{"compound": "a-Al2O3 (7.2 OH/nm²)", "system": "reaction [C8H17S]* + MoCl5 → Cl* + [C8H17S]MoCl4 at a full inhibitor layer of 1-octanethiol (bound by OctSH + OH* → C8H17S* + H2O; 4.5 per nm²), 1.11 nm² slab cell, gas phase at 10 Pa", "method": "transition-state theory on r2SCAN+rVV10", "remark": "not checked against measurements; from a constrained structure, not a true saddle; one patch of a glass that a learned potential made; the slab has a lower form; the top may be a constrained point on the way into the layer; with estimated vibrations", "Arrhenius activation energy at 400 °C, relative to the adsorbed state [eV]": 0.69, "log10 of the pre-exponential factor for the reaction from the adsorbed state in s⁻¹ at 400 °C": 12.2, "lg(k/s⁻¹) for the reaction starting from the adsorbed state, 400 °C": 7.0, "log10(k_rev/s⁻¹) at 400 °C": 4.9, "decadic logarithm of the reaction probability per incident molecule at 400 °C": -6.7}